BaMgAl3 (space group I-4m2), on the lattice of BaMgGa3
functional: GGA-PBEsol
density of states within about 0.2 eV of the Fermi energy: 0.364 states/eV per atom
isotropically averaged Drude plasma energy: 4.024 eV
intraband plasma energy for polarisation parallel to the basal plane: 4.324 eV
Drude plasma energy ħω_p along the c axis: 3.345 eV
(ρλ)_avg over directions: 20.06 10⁻¹⁶ Ω m²
basal-plane ρλ: 18.32 10⁻¹⁶ Ω m²